First-principles data

Formula; Case; Theory; Remark; Mean segregation energy per antisite atom (segregated state minus substitutional state in bulk NiAl) [eV]
Al substituting for Ni at the asymmetric 35.4° grain boundary (1 -4 1)/(-11 -4 5) (Σ27) in CsCl-type NiAl; lowest arrangement found, 3.83 antisite atoms per nm²; r2SCAN meta-GGA; not checked against measurements; -1.43